[DFT (PBEsol)] mu-Ta7Fe6, (10-11)-oriented surface, 12.5 Å thick layer: density of states N(E) averaged over approximately E_F ± 0.2 eV = 1.273 states/eV per atom, spin polarization near the Fermi level = -13.54 %, maximum site-projected spin moment = 2.171 μ_B
[MGGAC] Y2NiP (Amm2), (110)-oriented surface, 8.3 Å thick layer: density of states N(E) averaged over approximately E_F ± 0.2 eV = 0.569 states/eV per atom
[DFT (LDA)] SrFeO2Cl (C2/m), (110) surface, 10.8 Å film (remark: not the ground state): density of states N(E) averaged over approximately E_F ± 0.2 eV = 0.544 states/eV per atom, spin polarization near the Fermi level = -35.66 %, maximum site-projected spin moment = 3.735 μ_B
[DFT (LDA)] ZrPt5Zn4 (P4/mmm), (110)-oriented surface, 4.1 Å thick layer (remark: doubtful): density of states N(E) averaged over approximately E_F ± 0.2 eV = 0.479 states/eV per atom
[OFR2] Sr2Pt4Si3 (I-4m2): density of states N(E) averaged over approximately E_F ± 0.2 eV = 0.598 states/eV per atom
[DFT (r2SCAN)] Nb2V2C3 (C2/m), (001) surface, 14.9 Å film: density of states N(E) averaged over approximately E_F ± 0.2 eV = 0.505 states/eV per atom
[DFT (r2SCAN)] Y2FeCo3 (P6_3/mmc), (10-10)-oriented surface, 8.8 Å thick layer: density of states N(E) averaged over approximately E_F ± 0.2 eV = 0.786 states/eV per atom, spin polarization near the Fermi level = -36.68 %, maximum site-projected spin moment = 2.686 μ_B
[DFT (r2SCAN)] La2Ni2GeSi (P-6m2), (11-20) surface, 8.1 Å film: density of states N(E) averaged over approximately E_F ± 0.2 eV = 1.073 states/eV per atom
[DFT (LDA)] MgY4Te5 (I4/m), (100) surface, 9.6 Å film: density of states N(E) averaged over approximately E_F ± 0.2 eV = 0.585 states/eV per atom
[hybrid DFT (HSE06)] Ti5Ru (P6_3/mmc), (10-10)-oriented surface, 4.7 Å thick layer: density of states N(E) averaged over approximately E_F ± 0.2 eV = 0.779 states/eV per atom
[BEEF-vdW] CoPdNi2 (P-6m2), (11-20)-oriented surface, 7.7 Å thick layer: density of states N(E) averaged over approximately E_F ± 0.2 eV = 1.312 states/eV per atom, spin polarization near the Fermi level = -74.00 %, maximum site-projected spin moment = 1.954 μ_B
[HISS] V3Cu (Cmmm), (010)-oriented surface, 5.8 Å thick layer: density of states N(E) averaged over approximately E_F ± 0.2 eV = 0.652 states/eV per atom
[DFT (LDA)] Mn2Fe3Al4 (P-3m1): density of states N(E) averaged over approximately E_F ± 0.2 eV = 0.969 states/eV per atom, spin polarization near the Fermi level = -23.48 %, maximum site-projected spin moment = 1.501 μ_B
[DFT (PBEsol)] Fe2Al (P-3m1): density of states N(E) averaged over approximately E_F ± 0.2 eV = 0.591 states/eV per atom, average electron speed at the Fermi level = 4.354 10⁵ m/s, spin polarization near the Fermi level = -14.09 %, G_VRH = 82.46 GPa, VRH-averaged elastic modulus E = 213.0 GPa, elastic stiffness coefficient c11 = 326.7 GPa
[hybrid DFT (HSE06)] MoPt3 (Pmmm), (110)-oriented surface, 4.5 Å thick layer: density of states N(E) averaged over approximately E_F ± 0.2 eV = 0.558 states/eV per atom
[DFT (LDA)] BaRh2GaAs (I4mm), (100) surface, 6.3 Å film: density of states N(E) averaged over approximately E_F ± 0.2 eV = 0.677 states/eV per atom
[hybrid DFT (HSE06)] BaPt4Si4, (100) film, ~13 Å thick, indexed on the ordered crystal's axes, outermost Pt replaced by Ir (remark: doubtful): density of states N(E) averaged over approximately E_F ± 0.2 eV = 0.252 states/eV per atom
[DFT (PBEsol)] Hf3TaFe4 (P4/mmm), (110) surface, 10.9 Å film: density of states N(E) averaged over approximately E_F ± 0.2 eV = 0.798 states/eV per atom, spin polarization near the Fermi level = -3.49 %, maximum site-projected spin moment = 0.141 μ_B
[hybrid DFT (HSE06)] Pt2Sn3 (R-3c) (remark: doubtful): density of states N(E) averaged over approximately E_F ± 0.2 eV = 0.266 states/eV per atom
[hybrid DFT (HSE06)] AgCu6 (Immm), (010)-oriented surface, 7.0 Å thick layer (remark: doubtful): density of states N(E) averaged over approximately E_F ± 0.2 eV = 0.246 states/eV per atom
[DFT (r2SCAN)] Ca4Au2Ge (R-3m), (0001) surface, 16.5 Å film (remark: doubtful): density of states N(E) averaged over approximately E_F ± 0.2 eV = 0.400 states/eV per atom
[optB86b-vdW] LaScTiIr2 (I-4m2), (100)-oriented surface, 4.3 Å thick layer: density of states N(E) averaged over approximately E_F ± 0.2 eV = 1.020 states/eV per atom
[DFT (PBEsol)] Ca2IrPdZn (Imm2), (100)-oriented surface, 6.2 Å thick layer (remark: doubtful): density of states N(E) averaged over approximately E_F ± 0.2 eV = 0.669 states/eV per atom
[hybrid DFT (HSE06)] NiAlNO (P4/nmm), (101)-oriented surface, 15.6 Å thick layer: density of states N(E) averaged over approximately E_F ± 0.2 eV = 0.080 states/eV per atom